First-principles data

With r²SCAN+U, we obtain for CaV(CO₃)₂ in R3̄ a magnetic polarization J of 0.32 T.

Calculations on NaCe₅S₈ in I4̄ with r²SCAN yield a magnetic polarization J of 0.11 T.